MgAgSe2O6 [C2/m], -1.2% uniaxial strain along [100] / GGA-PBEsol / density of electronic states g(E) within roughly 0.2 eV on either side of the Fermi level: 0.242 states/eV per atom / ΔE vs. the undeformed cell: 0.187 meV/atom / axial stress under uniaxial loading (tensile positive): -0.314 GPa
La₃In₂ [No. 139] / AM05 / atomic volume: 30.4 Å3/atom